DFT results

When a sheet of NbMoS4 (+3% uniaxial strain in its plane, at right angles to a shortest lattice vector, other dimensions held) is calculated with r²SCAN, the work function is 6.19 eV.
When a sheet of NbTeSe is calculated with r²SCAN (remark: doubtful), the work function is 5.17 eV.
When a free-standing 2D crystal of ordered GeS$_{0.5}$Se$_{1.5}$ is calculated with PBE (remark: doubtful), the work function is 5.47 eV.
We ran MS2 on a free-standing 2D crystal of TiBr$_{3}$ (titanium tribromide) (remark: doubtful: the run may have ended in a false, metastable or unconverged electronic or spin state) and found that its work function is 5.22 eV.
When a free-standing 2D crystal of VTiP$_{2}$S$_{6}$ (-0.8% in-plane biaxial strain) is calculated with PBE (remark: doubtful), the work function is 4.17 eV.
We ran PBEsol on a sheet of TaSe2 and found that its work function is 4.71 eV.
We ran PBEsol on a free-standing 2D crystal of CoNbTe$_{2}$ (-2% in-plane biaxial strain) and found that its work function is 4.36 eV.
We ran PBEsol on a free-standing 2D crystal of HfTe$_{2}$ (hafnium ditelluride) and found that its work function is 4.76 eV.
We ran PBEsol on a free-standing 2D crystal of NiSe (nickel selenide) (+4% in-plane biaxial strain) and found that its work function is 4.60 eV.
We ran PBEsol on a free-standing 2D crystal of TiSnS$_{2}$Se$_{2}$ (remark: doubtful) and found that its work function is 5.84 eV.
We ran PBEsol on a free-standing 2D crystal of GeGaSbTe$_{4}$ (remark: doubtful) and found that its work function is 4.33 eV.
We ran LDA on a free-standing 2D crystal of ZrSeTe and found that its work function is 5.28 eV.
When a free-standing 2D crystal of MgGeSe$_{3}$ is calculated with LDA (remark: doubtful), the work function is 6.60 eV.
We ran r²SCAN on a sheet of CuSnO2 (+2% uniaxial strain along a shortest lattice vector) (remark: doubtful) and found that its work function is 5.30 eV.
When a free-standing 2D crystal of TaHf$_{3}$S$_{6}$Se$_{2}$ (+3% in-plane biaxial strain) is calculated with PBE+rVV10L, the work function is 5.15 eV.
When a free-standing 2D crystal of Mo$_{2}$WTaSe$_{8}$ is calculated with LDA, the work function is 5.63 eV.
We ran PBE on a free-standing 2D crystal of Pt$_{2}$Ti$_{2}$S$_{4}$Te$_{3}$Se (remark: doubtful) and found that its work function is 4.59 eV.
When a free-standing 2D crystal of ordered W$_{0.5}$Mo$_{0.5}$Te$_{2}$ (+0.75% in-plane biaxial strain) is calculated with PBEsol, the work function is 4.53 eV.
When a free-standing 2D crystal of YCl (yttrium monochloride) (+2.4% in-plane biaxial strain) is calculated with PBEsol, the work function is 4.58 eV.
When a free-standing 2D crystal of Mo$_{2}$Nb$_{2}$S$_{5}$Se$_{3}$ (+3% in-plane biaxial strain) is calculated with revPBE, the work function is 5.76 eV.
We ran r²SCAN on a free-standing 2D crystal of ordered SnS$_{1.5}$Se$_{0.5}$ (constrained to the W$_{2}$S$_{3}$Se lattice) (remark: doubtful) and found that its work function is 5.48 eV.
When a free-standing 2D crystal of C (carbon) (-1.5% in-plane biaxial strain) is calculated with PBEsol (remark: doubtful), the work function is 4.18 eV.
We ran LDA on a free-standing 2D crystal of CoO$_{2}$ (cobalt dioxide) (uniaxial strain ε$_{yy}$ = +1.6%, y in-plane and ⊥ shortest lattice vector) and found that its work function is 7.95 eV.
When a free-standing 2D crystal of ReZrSe$_{4}$ (constrained to the MoReSe$_{4}$ lattice) is calculated with MS2, the work function is 5.36 eV.